Calculated properties

C2/m Ni3Sn4(100) on Pna21 ZnSiN2(120) was studied in r2SCAN+rVV10 with HSE06 band edges (remark: this method failed a lab check: a barrier's change between two metals on one substrate), where its Ec − EF at the interface equals 2.58 eV and its EF − Ev at the interface equals 2.30 eV. Within r2SCAN+rVV10, Laves phase Ni₃Ti₂Si (partner: Al(111)) is found to have a work of adhesion to Al(111) (r2SCAN+rVV10) of 4.52 J/m2 and a wetting ratio with the aluminum (111) surface calculated using r2SCAN with the rVV10 van der Waals correction of 2.06. Within r2SCAN+rVV10 with HSE06 band edges, a Na₂S(111)/SnS(100) junction is found to have a ΔEv (film relative to the substrate) of -0.883 eV and a ΔEc (film relative to the substrate) of 1.47 eV. P₂O₅(100) grown on cubic SrZrO₃(110) was studied in r2SCAN+rVV10, where its work of separation W_sep equals 1.38 J/m2, its minimum interfacial distance equals 1.50 Å and its interfacial dipole energy equals 1.53 eV.